Computed values

Task: estimate the r2SCAN meta-GGA result for Ga$_2$Al$_4$CrV$_4$SiO$_{24}$ (P1).
Answer: enthalpy of formation -2.61 eV/atom